First-principles data

Q: What does r²SCAN+rVV10 give for polar orthorhombic ZrO₂ (space group 29) with cation-site Sr at 3.12% and compensating O vacancies on 1.56% of the O sublattice ((001) film, +3% epitaxial strain, one Zr₃₁SrO₆₃ SQS supercell)?
A: The average Born effective charge of Sr is 2.62 e, the average Born effective charge of Zr is 5.34 e and the average Born effective charge of O is -2.67 e.